HSE predicts that Ru$_{4}$NiAl$_{5}$ in C2/m, no. 12 has a ΔE$_{f}$ of -0.89 eV/atom. MACE-MPA-0 (machine-learned potential) predicts that MgLaYO$_{4}$ in Aem2, no. 39 has a ΔE$_{f}$ of -3.30 eV/atom. HSE gives KLiMnO2 in C2/m (spins ferromagnetic) a ΔE$_{f}$ of -1.68 eV/atom. r²SCAN predicts that La$_{2}$TiN$_{2}$Se$_{2}$ in I4/mmm, no. 139 has a ΔE$_{f}$ of -2.06 eV/atom. HSE gives MoTi4N5 in I4/mmm a ΔE$_{f}$ of -1.48 eV/atom. revTPSS predicts that Ta2NiSi2 in P4/mbm has a ΔE$_{f}$ of -0.54 eV/atom. HSE predicts that Sn$_{4}$S$_{6}$SeTe in R3m, no. 160 has a ΔE$_{f}$ of -0.35 eV/atom. r²SCAN gives CeAsSb in P4/nmm, no. 129 a ΔE$_{f}$ of -1.08 eV/atom. MACE-MPA-0 (machine-learned potential) predicts that Cu$_{9}$Zn$_{2}$Ge in P4/mmm, no. 123 has a ΔE$_{f}$ of -0.04 eV/atom. r²SCAN predicts that La2NiCu in P4/mmm has a ΔE$_{f}$ of -0.16 eV/atom. revTPSS gives Zr$_{4}$TaC$_{5}$ in I4/m, no. 87 (remark: doubtful: it includes the strain energy of another functional's geometry) a ΔE$_{f}$ of -1.01 eV/atom. RPA@r²SCAN gives Ti$_{2}$MoC$_{2}$ in P-6m2, no. 187 a ΔE$_{f}$ of -0.50 eV/atom.